Calculated properties

HfZrO4 [Pc], Y on Zr's site next to a vacancy of O, on the O site with 1 Hf + 2 Zr neighbours at a mean 2.11 Å, net spin 1 μB at charge +2 and 0 μB at charge +1 | HSE06 + one-dimensional multiphonon theory (remark: the host also self-traps holes; such values missed their lab check badly, and real capture can be far faster) | hole trapping cross-section at room temperature, direct multiphonon mechanism, trap charge +1 before capture: 1.6e-17 cm² | hole trapping cross-section at 150 K, direct multiphonon mechanism, trap charge +1 before capture: 1e-18 cm² | hole trapping cross-section at 450 K, direct multiphonon mechanism, trap charge +1 before capture: 6e-17 cm² | direct multiphonon rate coefficient for hole capture at room temperature into the defect with initial charge q = +1: 1.2e-10 cm³/s | activation energy of the hole capture cross section near 300 K for charge state +1: 0.09 eV
a-In–Ga–Zn–O with cation ratio In:Ga:Zn = 5:1:6, O atom (bonded to 2 In and 2 Zn; 3.75 Å from the defect) at interstitial H (charge -1; as a hydroxyl; nearest metals Ga at 2.4 Å, In at 2.5 Å, Ga at 2.5 Å, Zn at 2.6 Å and Zn at 2.6 Å) | r²SCAN (remark: not checked against measurements; a learned potential made the glass; it may ionize in a larger cell; metals trap two of the electrons, and in HSE06 such forms are almost never as stable as charge +1; includes a lasting rearrangement of the glass; without the cell's charged background, about 0.2 eV higher per unit of positive charge; with the core hole its sign may differ) | O 1s binding energy shift without final-state effects, relative to the O average in the defect-free film: -0.31 eV | initial-state chemical shift of the O 1s XPS binding energy from the same atom's defect-free value: -0.03 eV
decomposition of SiH2I2* to SiH2I* + I* on Ni/Si-terminated NiSi(111) preloaded with 5.2 I/nm², in-plane cell area 1.16 nm² | RPBE//rev-vdW-DF2 (remark: not checked against measurements; it may split as it lands; the layer rearranges into a higher form than its reference, and a lower one may exist; an adsorbed state may be short-lived) | surface reaction energy ΔE, each adsorbate in its own cell: 1.48 eV
amorphous In-Zn oxide (In:Zn = 2:1), O atom (bonded to 2 In and 2 Zn; 3.50 Å from the defect) at an O vacancy (charge 0; the missing O was bonded to 1 In and 3 Zn; nearest metals Zn at 1.9 Å, In at 2.2 Å, Zn at 2.3 Å, Zn at 2.3 Å and In at 3.3 Å) | r²SCAN (remark: not checked against measurements; a learned potential made the glass; includes a lasting rearrangement of the glass; with the core hole its sign may differ) | O 1s binding energy shift without final-state effects, relative to the O average in the defect-free film: -0.27 eV | initial-state chemical shift of the O 1s XPS binding energy from the same atom's defect-free value: -0.11 eV